First-principles data

According to transition-state theory on PBEsol, an isolated W adatom on Al(111) under 1.5% biaxial tensile strain (remark: not checked against measurements; the prefactor is assumed, and may be tenfold off) has a site-exchange rate per path with a top-layer atom, 25 °C of 4.8e+10 s⁻¹ and a site-exchange rate per path with a top-layer atom, 100 °C of 1.6e+11 s⁻¹. At the transition-state theory on PBEsol with r2SCAN+rVV10's prefactor level, one adsorbed Ni atom on an Nb(100) substrate (remark: the same calculation in r2SCAN+rVV10 missed its lab check on barriers; the prefactor is assumed, and may be tenfold off) shows a site-exchange rate per path with a top-layer atom, 25 °C of 1.5e-07 s⁻¹, a site-exchange rate per path with a top-layer atom, 100 °C of 0.0011 s⁻¹, a site-exchange rate per path with a top-layer atom, 250 °C of 26 s⁻¹ and a site-exchange rate per path with a top-layer atom, 400 °C of 7200 s⁻¹. According to transition-state theory on RPBE with r2SCAN+rVV10's prefactor, a single adatom of Co on Cu(100) with one quarter of its top-layer sites taken by Pt (remark: not checked against measurements; the added element's arrangement is assumed; the prefactor is assumed, and may be tenfold off) has a site-exchange rate per path with a top-layer atom, 25 °C of 0.40 s⁻¹, a site-exchange rate per path with a top-layer atom, 100 °C of 160 s⁻¹, a site-exchange rate per path with a top-layer atom, 250 °C of 150000 s⁻¹ and a site-exchange rate per path with a top-layer atom, 400 °C of 6.7e+06 s⁻¹.